Calculated properties

(11-20)-oriented AlGaIn2P4 surface [P3m1], 8.1 Å thick | PBE | mean distance to the nearest neighbour: 2.418 Å | distance between the film's outermost nuclei: 6.855 Å | shortest distance between two atoms: 2.308 Å
Nb3B2 [P4/mbm] | r2SCAN | lattice constant a: 6.204 Å | lattice constant c: 3.293 Å [observed: a = 6.185, c = 3.28 Å (tetragonal)]
(110)-oriented Al2CoRu surface [P4/mmm], 4.1 Å thick | LDA (remark: doubtful: it includes the strain energy of another functional's geometry) | surface energy: 2.78 J/m2
(110)-oriented ordered Ba0.5Sr0.5O surface [P4/mmm], 10.7 Å thick | PBEsol | mean distance to the nearest neighbour: 2.531 Å | distance between the film's outermost nuclei: 8.262 Å | shortest distance between two atoms: 2.409 Å
(11-20)-oriented ordered Ta0.25Nb0.75C surface [R-3m], 4.7 Å thick | PBEsol | work function: 4.10 eV
(110)-oriented ZnAgTi2 surface [P4/mmm], 6.0 Å thick | LDA | density of states within about 0.2 eV of the Fermi level: 1.354 states/eV per atom | largest spin moment on one atom: 0.000 μB
AlGaNP [Pmn2_1] | PBEsol | volume: 15.1 Å³/atom
(010)-oriented SnRh2 surface [Pnma], 8.4 Å thick | revPBE | work function: 4.23 eV
Sn3HfO8 [P-42m] | SevenNet-0 (machine-learned potential) | formation energy: -2.04 eV/atom
(100)-oriented CuLaSb2 surface [P4/nmm], 4.3 Å thick | PBE+D3 (remark: doubtful: it includes the strain energy of another functional's geometry) | surface energy: 1.02 J/m2
PbGe3 [P3m1] | PBEsol | volume: 27.0 Å³/atom
(11-20)-oriented Mo6W surface [R-3], 17.6 Å thick | PBE | density of states within about 0.2 eV of the Fermi level: 0.673 states/eV per atom